DFT results

Ge4Si in C2/m, neutral Si_{Ge} defect (site 2 of 4), 30-atom cell, Si-rich by PET-MAD-S 1.6+D3(BJ) (machine-learned potential) → formation energy 0.01 eV
HfGeO4 in Cmmm, neutral Ge vacancy, 24-atom cell, from the pure elements by vdW-DF-cx (remark: doubtful: it includes the strain energy of another functional's geometry) → formation energy 10.20 eV
ZrVC2 in P4/mmm, neutral Va_{C} defect (next to 2 V and 4 Zr), under +1.5% of biaxial strain in the (001) plane, 32-atom cell, from the pure elements by DFT (r2SCAN) → formation energy 0.51 eV
CoNi3Si8 in Pmmm, neutral Vac_{Ni} defect (site 2 of 2), 24-atom cell, from the pure elements by AM05 (remark: doubtful: it includes the strain energy of another functional's geometry) → formation energy 2.71 eV
ScLaBiFeO6 in R3, neutral Vac_{O} defect (4-fold site), 30-atom cell, from the pure elements by DFT (PBEsol) (remark: not the ground state) → formation energy 4.08 eV
W2Mo2SSe7 in Cm, neutral Vac_{Mo} defect (site 1 of 2), 24-atom cell, from the pure elements by PBE+D3(BJ) → formation energy 5.07 eV
CrSiTe3 in R-3, neutral C interstitial, 30-atom cell, from the pure elements by DFT (r2SCAN) (remark: doubtful: it includes the strain energy of another functional's geometry) → formation energy 3.39 eV
C15 NbCo2 in Fd-3m, neutral Vac_{Co} defect, 24-atom cell, Nb-rich by SevenNet-0 (machine-learned potential) → formation energy 1.01 eV